Computed values

OH-terminated α-cristobalite SiO2(101) with 4.9 single Si-OH groups per nm², band of the O-H stretch of weakly hydrogen-bonded OH bonded to Si (one mode per cell) at the reacting site after the step O-Ru(C5H5)(CO)2* + H2O → O-Ru(OH)(CO)2* + CpH (earlier: RuCpEt(CO)2 binds at O-H and loses Et as C2H6), 1.6 nm² cell; rev-vdW-DF2 (remark: the product may have lower forms); average length of the stretching bonds: 0.980 Å
ordered Hf0.5Zr0.5O2 (space group P2_1, no. 4), Se substitutional on O (SeO), an ordered alloy, on the 2a site with 2 Zr + 1 Hf + 1 O neighbours at a mean 2.21 Å; DFT (r2SCAN) (remark: this charge state isn't settled); Bader charge on Se for defect charge state q = -1: -1.03 e